Relaxed structures from a DFT study of interstitial H near the interface of orthorhombic Hf0.5Zr0.5O2(100) on amorphous Al2O3

They can include metastable forms and reference structures, such as a clean host or a free molecule. Learned potentials proposed many of the starting structures, and made any amorphous part.

A periodic cell (Al108HHf50O362Zr50, charge -1), relaxed in HSE06:
571
Lattice="11.3553 11.343 0 -11.2586 11.343 0 0 0 24.4208" pbc="T T T"
O 7.153 15.292 0.01
O -7.701 8.182 0.124
O 3.607 8.164 0.115
O -3.79 8.697 0.125
O 7.547 8.653 0.103
O -6.837 10.794 0.101
O 4.47 10.774 0.093
O -5.056 12.94 0.098
O 6.237 12.945 0.076
O -4.148 15.301 0.054
O 1.348 3.392 0.162
O -2.699 6.11 0.165
O 1.433 14.732 0.167
O -6.56 15.832 0.23
O 4.75 15.846 0.236
O -2.629 17.437 0.171
O -1.236 10.071 0.388
O 10.075 10.063 0.394
O -0.184 6.453 0.516
O -9.507 10.988 0.529
O 1.805 10.978 0.509
O -2.273 13.527 0.498
O -0.123 17.797 0.522
O 9.088 13.542 0.557
Zr -4.895 11.106 0.941
Zr 6.407 11.117 0.933
Zr -2.449 4.244 1.138
Zr 4.14 6.375 1.051
Zr -9.356 12.988 1.124
Zr 1.96 12.974 1.125
Zr -2.389 15.585 1.149
Zr 4.189 17.736 1.063
Zr -0.207 8.302 1.22
Zr -0.156 19.653 1.233
Hf 1.064 5.066 1.417
Hf 1.126 16.405 1.42
Hf -3.762 7.212 1.506
Hf -8.065 9.739 1.465
Hf 3.247 9.725 1.458
Hf -5.721 14.383 1.465
Hf 5.586 14.389 1.458
Hf -3.703 18.546 1.505
Hf -1.387 11.957 1.551
Hf 9.923 11.953 1.553
O -7.489 13.177 1.8
O 3.824 13.173 1.797
O -3.153 10.966 1.965
O 8.15 10.959 1.958
O -0.673 4.076 2.093
O 1.534 8.609 2.069
O -0.61 15.394 2.081
O 1.584 19.953 2.08
O -5.387 6.184 2.247
O 5.925 6.181 2.237
O -1.86 7.927 2.416
O -1.809 19.262 2.422
O 0.416 1.144 2.488
O 2.793 5.646 2.519
O -6.221 10.218 2.464
O 5.088 10.219 2.46
O 0.467 12.487 2.486
O 2.844 16.991 2.528
O -3.953 14.756 2.563
O 7.351 14.762 2.551
O -7.453 8.006 2.74
O 3.855 8.006 2.735
O -5.209 12.566 2.708
O 6.101 12.569 2.701
O 1.619 3.407 2.783
O -2.949 5.675 2.799
O 1.674 14.75 2.792
O -2.892 17.009 2.8
O -0.755 10.299 2.877
O -0.703 21.627 2.881
O 0.381 6.425 3.094
O 7.101 8.547 3.098
O -4.207 8.553 3.103
O -8.657 10.95 3.123
O 2.65 10.954 3.109
O 0.431 17.76 3.1
O -1.857 13.123 3.211
O 9.45 13.108 3.229
O -6.378 15.298 3.214
O 4.929 15.295 3.214
Zr -2.512 9.655 3.705
Zr 8.791 9.654 3.704
Zr -6.912 11.98 3.725
Zr 4.397 11.98 3.72
Zr -0.165 2.895 3.775
Zr 2.112 7.433 3.784
Zr -0.108 14.235 3.779
Zr 2.161 18.775 3.792
Zr -4.717 5.131 3.865
Zr -4.668 16.472 3.862
Hf 3.072 4.088 4.109
Hf -1.423 6.368 4.071
Hf -5.977 8.653 4.089
Hf 5.331 8.653 4.085
Hf -10.503 10.899 4.104
Hf 0.807 10.898 4.101
Hf -3.695 13.187 4.075
Hf 7.611 13.186 4.074
Hf 3.125 15.43 4.117
Hf -1.371 17.713 4.078
O -3.565 11.121 4.632
O 7.736 11.12 4.63
O -8.063 13.372 4.627
O 3.246 13.369 4.629
O -1.286 4.344 4.673
O -5.845 6.622 4.712
O 5.463 6.622 4.705
O 0.966 8.868 4.654
O -1.231 15.686 4.671
O 1.012 20.209 4.66
O 0.16 1.288 5.124
O 2.424 5.832 5.118
O -2.079 8.104 5.085
O -6.605 10.395 5.115
O 4.701 10.395 5.112
O 0.21 12.629 5.124
O 2.473 17.174 5.128
O -2.032 19.449 5.089
O -4.308 14.88 5.183
O 6.996 14.879 5.181
O 1.326 3.552 5.406
O -3.201 5.832 5.383
O -7.739 8.126 5.386
O 3.57 8.127 5.383
O -5.437 12.642 5.376
O 5.868 12.642 5.378
O 1.378 14.892 5.417
O -3.149 17.174 5.383
O -0.91 10.371 5.452
O -0.865 21.715 5.451
O -0.165 6.581 5.805
O -4.665 8.867 5.798
O 6.64 8.866 5.796
O -9.2 11.099 5.829
O 2.109 11.098 5.829
O -2.4 13.378 5.825
O 8.898 13.379 5.829
O -6.897 15.649 5.834
O 4.41 15.648 5.841
O -0.117 17.923 5.811
Zr -2.552 4.087 6.415
Zr 4.238 6.367 6.406
Zr -0.289 8.632 6.406
Zr -4.784 10.903 6.391
Zr 6.519 10.902 6.391
Zr -9.299 13.134 6.404
Zr 2.012 13.13 6.408
Zr -2.499 15.429 6.414
Zr 4.287 17.711 6.412
Zr -0.241 19.978 6.408
Hf 0.97 5.148 6.722
Hf -3.533 7.425 6.714
Hf -8.04 9.703 6.743
Hf 3.268 9.701 6.743
Hf -1.269 11.961 6.729
Hf 10.033 11.963 6.726
Hf -5.754 14.222 6.744
Hf 5.551 14.219 6.75
Hf 1.022 16.491 6.729
Hf -3.485 18.768 6.713
O -0.719 3.997 7.303
O -5.219 6.274 7.262
O 6.089 6.272 7.256
O 1.542 8.603 7.305
O -2.983 10.835 7.318
O 8.319 10.834 7.318
O -7.466 13.074 7.299
O 3.838 13.071 7.307
O -0.668 15.34 7.31
O 1.589 19.948 7.309
O 0.463 1.118 7.722
O 2.74 5.674 7.699
O 0.516 12.463 7.732
O 2.791 17.018 7.712
O -1.771 7.959 7.761
O -6.246 10.212 7.789
O 5.059 10.212 7.792
O -3.984 14.763 7.759
O 7.318 14.764 7.763
O -1.724 19.3 7.763
O -2.849 5.68 7.989
O -7.4 7.964 8.004
O 3.908 7.962 8.003
O -0.654 10.211 8.047
O -5.104 12.504 8.04
O 6.196 12.503 8.048
O -2.798 17.022 7.99
O -0.61 21.552 8.041
O 1.62 3.397 8.05
O 1.67 14.743 8.065
O 0.394 6.305 8.448
O -4.123 8.529 8.447
O 7.182 8.527 8.448
O -8.602 10.824 8.492
O 2.703 10.819 8.5
O -1.837 13.124 8.483
O 9.463 13.122 8.479
O -6.341 15.337 8.483
O 4.962 15.334 8.492
O 0.446 17.649 8.452
Zr -0.187 2.866 9.047
Zr -4.665 5.162 9.018
Zr 2.136 7.386 9.009
Zr -6.854 11.928 9.046
Zr -4.616 16.507 9.013
Zr 2.187 18.731 9.013
Zr -2.448 9.715 9.09
Zr 8.854 9.716 9.088
Zr 4.45 11.925 9.056
Zr -0.133 14.209 9.054
Hf -10.467 10.815 9.296
Hf 0.84 10.813 9.309
Hf 3.116 4.005 9.361
Hf -1.407 6.392 9.359
Hf -5.903 8.58 9.404
Hf 5.401 8.581 9.407
Hf -3.634 13.198 9.423
Hf 7.669 13.195 9.428
Hf 3.166 15.349 9.378
Hf -1.358 17.738 9.355
O -5.912 6.541 9.83
O 5.399 6.543 9.827
O 0.959 8.811 9.932
O -8.037 13.316 9.936
O 3.268 13.315 9.948
O 1.008 20.156 9.929
O -1.221 4.37 9.989
O -3.562 11.182 9.979
O 7.735 11.176 9.985
O -1.163 15.716 9.999
O 2.475 5.736 10.227
O 2.519 17.081 10.248
O 0.225 1.197 10.281
O 0.272 12.541 10.302
O -4.21 14.94 10.347
O -1.985 8.121 10.419
O 7.087 14.937 10.354
O -1.936 19.463 10.42
O -3.225 5.891 10.546
O -6.542 10.338 10.495
O 4.763 10.337 10.507
O -3.17 17.234 10.545
O -0.971 10.435 10.645
O 10.329 10.434 10.634
O 1.328 3.481 10.71
O -7.759 8.067 10.662
O 3.547 8.066 10.659
O -5.495 12.694 10.717
O 5.807 12.692 10.739
O 1.381 14.828 10.731
O -4.496 8.911 10.994
O 6.806 8.905 11.001
O -0.174 6.611 11.182
O -9.177 10.932 11.183
O 2.132 10.931 11.2
O -2.338 13.376 11.165
O 8.957 13.37 11.15
O -6.876 15.588 11.221
O 4.435 15.587 11.244
O -0.114 17.96 11.181
Zr -9.367 12.905 11.524
Zr 1.944 12.905 11.54
Zr 4.115 6.286 11.634
Zr 4.171 17.63 11.642
Zr -2.671 4.164 11.659
Zr -0.227 8.753 11.666
Zr -4.777 10.868 11.704
Zr 6.522 10.863 11.718
Zr -2.609 15.512 11.654
Zr -0.179 20.103 11.657
Hf 0.814 5.046 11.891
Hf 0.875 16.408 11.896
Hf -3.412 7.429 11.965
Hf -3.364 18.769 11.963
Hf -7.905 9.548 12.111
Hf 3.4 9.534 12.126
Hf -1.23 11.961 12.183
Hf 10.05 11.952 12.178
Hf -5.908 14.09 12.221
Hf 5.403 14.085 12.25
O -5.387 6.864 12.332
O 5.921 6.851 12.333
O -0.847 4.105 12.633
O 2.354 5.962 12.701
O -2.846 10.694 12.71
O 8.447 10.671 12.711
O -7.82 13.326 12.745
O -0.781 15.484 12.662
O 2.425 17.283 12.742
O 1.517 8.542 12.798
O 3.479 13.336 12.769
O 1.568 19.888 12.795
O 0.395 1.619 12.909
O 0.454 13 12.933
O -4.13 14.736 12.959
O 7.179 14.727 12.989
O -2.976 5.721 13.095
O -1.611 8.087 13.146
O -0.173 10.362 13.126
O -2.921 17.061 13.093
O -1.557 19.432 13.142
O -0.134 21.697 13.117
O -6.101 9.83 13.154
O 5.216 9.797 13.17
O -5.126 12.272 13.212
O 6.17 12.26 13.239
O -7.474 7.727 13.421
O 3.834 7.716 13.42
O 1.401 3.875 13.847
O -3.916 8.294 13.813
O 7.407 8.264 13.833
O -1.889 1.942 13.87
Al -0.331 2.948 13.912
Al -5.669 7.819 13.89
Al 5.644 7.808 13.885
O 2.884 10.439 13.914
O -8.435 10.465 13.891
O -1.806 13.335 13.913
O 1.443 15.229 13.925
Al -0.266 14.344 13.954
Al 2.133 7.137 14.072
Al -2.613 9.52 14.085
Al 8.689 9.516 14.094
O -6.807 15.147 14.118
Al 2.191 18.516 14.061
Al 2.917 2.922 14.166
Al 1.214 9.905 14.21
Al 2.964 14.255 14.204
O 4.499 15.134 14.162
Al 1.257 21.271 14.2
Al -3.318 14.087 14.361
Al 8.008 14.093 14.404
O 0.311 6.347 14.517
O 0.403 17.731 14.498
Al -3.612 5.764 14.742
Al -3.548 17.109 14.742
O -5.359 6.11 14.773
O 5.959 6.096 14.782
Al -1.123 7.351 14.775
Al -4.846 11.696 14.843
Al -1.04 18.718 14.754
Al 6.467 11.705 14.877
Al 4.226 9.945 15.021
Al -7.103 9.994 15.009
Al 4.502 5.186 15.185
Al 4.588 16.504 15.244
O 2.815 5.835 15.29
O 1.595 8.417 15.293
O -3.507 10.582 15.262
O 7.8 10.573 15.28
O 1.666 19.786 15.294
O -3.191 4.179 15.434
Al 0.956 4.893 15.416
O -1.265 9.065 15.41
O -3.141 15.505 15.407
Al 1.064 16.319 15.428
O 2.868 17.151 15.373
O -1.198 20.418 15.411
O -0.479 3.744 15.503
O 5.299 8.535 15.485
O -6.042 8.585 15.466
O -4.241 13.176 15.496
O 7.063 13.188 15.542
O -8.882 13.456 15.527
O -10.519 11 15.641
O 2.405 13.435 15.551
O -0.423 15.239 15.598
O -2.429 6.649 15.747
O 0.794 10.962 15.661
O -2.306 17.96 15.733
O 5.076 11.317 15.82
O -6.237 11.355 15.805
O 3.251 9.909 16.541
O -8.075 9.976 16.53
Al 1.724 12.24 16.515
Al -9.587 12.283 16.503
Al -0.282 9.953 16.605
Al -1.869 15.36 16.649
Al -0.225 21.337 16.6
Al -1.896 4.131 16.717
O 4.499 4.905 16.939
Al -5.218 8.249 16.986
Al 6.152 8.161 16.99
Al 2.21 8.613 16.962
Al 8.232 10.332 16.978
Al -3.075 10.352 16.959
O 4.632 16.248 16.989
Al 2.278 19.998 16.962
O 1.335 5.122 17.2
H -0.811 5.182 17.159
Al -3.906 13.355 17.189
Al 7.387 13.369 17.248
O 1.286 16.571 17.24
O -2.228 2.424 17.298
O -3.478 8.71 17.343
O 7.888 8.65 17.331
O -2.154 13.694 17.255
O -4.755 6.612 17.428
O -1.468 10.93 17.447
O 9.835 10.952 17.446
O -4.577 17.823 17.418
Al 2.989 5.639 17.518
Al -6.975 11.048 17.499
Al 4.346 10.986 17.503
Al 3.075 16.996 17.497
O 0.487 1.429 17.746
Al -2.883 6.936 17.727
Al -2.68 18.235 17.68
O 3.105 7.367 17.784
O 0.684 9.095 17.811
O -3.934 11.673 17.769
O 7.389 11.661 17.796
O 0.546 12.743 17.758
O 3.147 18.733 17.782
O 0.769 20.516 17.813
O 5.362 9.407 17.93
O -6.004 9.477 17.94
O -8.474 12.018 17.863
O 2.842 11.958 17.86
O -4.787 14.579 17.902
Al -5.274 16.219 17.905
Al 6.262 16.23 17.925
O -2.282 16.427 17.988
Al -1.181 1.278 18.143
O -2.925 5.071 18.055
O 6.425 14.479 18.069
Al -1.121 12.575 18.174
O -1.119 7.102 18.321
O -0.903 18.476 18.261
Al 0.114 5.741 18.422
Al 0.311 17.189 18.6
O 5.106 11.62 19.006
O -6.199 11.699 18.998
Al -9.63 12.447 19.186
Al 1.704 12.411 19.188
O 3.159 5.34 19.335
Al -0.009 8.232 19.303
O 3.157 16.693 19.323
Al 0.096 19.68 19.312
O 1.149 6.881 19.399
Al 6.924 11.418 19.498
Al -4.383 11.462 19.475
O 1.267 18.349 19.51
Al -6.35 9.242 19.619
Al 4.971 9.189 19.605
O -0.615 4.671 19.666
O -5.362 16.292 19.668
O 5.938 16.323 19.677
O -3.271 18.158 19.724
O -1.164 2.017 19.784
O 1.616 2.859 19.775
O -3.423 6.913 19.771
Al 3.006 7.209 19.753
O -8.123 9.229 19.833
O 3.194 9.169 19.819
O -1.082 13.421 19.766
O 1.714 14.166 19.767
O -0.401 16.056 19.753
Al 3.092 18.597 19.769
Al -2.397 5.132 19.939
O -6.376 7.514 19.909
O 4.976 7.463 19.884
Al -2.213 16.476 19.949
O -10.783 11.184 19.989
O 0.529 11.165 19.991
O -2.535 11.492 20.087
O -1.425 20.238 20.134
O -1.484 8.897 20.159
O 8.728 11.445 20.156
Al 3.088 15.22 20.248
Al 3.013 3.88 20.267
O -6.83 14.199 20.348
O 4.467 14.163 20.311
O -3.126 15.033 20.322
Al -0.015 3.194 20.388
O -3.209 3.637 20.361
Al -5.063 6.5 20.376
Al 6.309 6.469 20.351
O -4.94 10.037 20.363
O 6.364 9.986 20.372
O 6.791 12.93 20.425
O -4.471 12.986 20.379
Al 0.112 14.52 20.405
Al 6.29 14.703 20.371
O -8.507 11.906 20.516
O 2.816 11.852 20.511
Al -6.825 12.445 20.454
Al 4.499 12.409 20.45
Al -4.987 14.733 20.473
Al -2.678 13.299 20.649
Al 2.035 10.202 20.733
Al -1.076 10.584 20.657
Al 10.228 10.59 20.671
Al 8.593 13.253 20.681
Al -9.275 10.258 20.753
O 0.831 8.863 20.941
O 0.864 20.286 20.986
Al -2.448 7.711 21.144
Al -2.35 19.037 21.145
O -2.042 5.993 21.546
O -1.929 17.33 21.559
O 3.005 7.152 21.808
O 3.066 18.527 21.83
O 2.544 15.634 21.944
O 2.462 4.284 21.953
O 7.741 8.706 22.039
O 5.027 11.625 21.985
O -6.273 11.66 21.978
O 0.138 2.762 22.109
O -4.933 6.294 22.109
O -3.586 8.747 22.061
Al -4.997 10.309 22.116
Al 6.297 10.281 22.117
O 0.239 14.094 22.119
O -4.831 17.598 22.088
O 6.197 14.905 22.236
O -5.034 14.875 22.288
O 0.43 6.341 22.444
Al 0.238 8.104 22.399
O -8.541 10.109 22.424
O 2.763 10.065 22.41
O -1.005 10.545 22.412
O 10.287 10.545 22.426
O -2.537 13.404 22.418
Al 0.317 19.451 22.417
O 8.719 13.385 22.456
O 0.512 17.692 22.456
O -6.03 8.917 22.584
O 5.286 8.872 22.579
Al 2.09 5.892 22.654
Al 2.171 17.243 22.657
Al 3.58 8.527 22.802
Al -7.733 8.565 22.817
Al 1.718 2.965 22.905
O -1.471 7.975 22.903
Al 1.817 14.315 22.912
O -1.396 19.317 22.902
Al -4.736 7.808 23.139
Al 6.596 7.774 23.119
Al -7.636 11.494 23.11
Al 3.655 11.459 23.102
Al -1.289 5.995 23.272
Al 7.214 13.866 23.301
Al -1.2 17.337 23.293
Al -1.171 2.463 23.443
Al -2.475 9.583 23.416
Al 8.839 9.568 23.411
O 7.398 10.841 23.414
O -3.893 10.882 23.407
O -8.572 12.945 23.387
O 2.752 12.929 23.386
Al -3.986 13.842 23.389
Al -1.087 13.807 23.428
Al -5.203 16.328 23.414
Al 6.081 16.342 23.398
O -1.301 4.228 23.773
O 0.79 8.921 23.827
Al 0.234 10.665 23.82
O -1.222 15.563 23.784
O 0.856 20.272 23.844
Al 0.283 22.01 23.825
O -0.178 1.08 24.221
O -0.128 12.428 24.233
O 5.92 6.678 24.341
O 2.411 5.824 24.378
O -5.39 6.705 24.365
O 2.472 17.17 24.385
